MgHgZn2S4 (R3m), -1.2% biaxial strain in the (0001) plane by HSE06 -> calculated electronic band gap 1.94 eV
W8NbMo (P-1), -4.5% biaxial strain in the (001) plane, other dimensions held by HSE06 -> calculated electronic band gap 0.00 eV
Mg2BeZn3Te6 (P3m1) by r2SCAN+SOC -> calculated electronic band gap 1.76 eV
NbIrCuAl (F-43m) by r2SCAN (remark: doubtful: the gap is so narrow that the bands may be crossed or inverted) -> calculated electronic band gap 0.11 eV